First-principles data

When orthorhombic AuCu5Sn2 in Amm2 is calculated with MS2, the density of states within about 0.4 eV of the Fermi energy is 0.269 states/eV per atom.
We ran DFT (PBEsol) on Ge(Sn)[0] in orthorhombic Ge5Sn in Pmm2 (24 atoms per supercell) and found that its density of states within about 0.4 eV of the Fermi energy is 0.067 states/eV per atom.
We ran hybrid DFT (HSE06) on a substitutional vanadium impurity at the W site in tetragonal Cu2Pd3W in P4/mmm (1/4 substitution) and found that its density of states within about 0.4 eV of the Fermi energy is 0.440 states/eV per atom.
We ran vdW-DF-C09 on Nb(Ti) in AlB2-type B2Ti (dopant: Nb, 12.5%) and found that its density of states within about 0.4 eV of the Fermi energy is 0.176 states/eV per atom.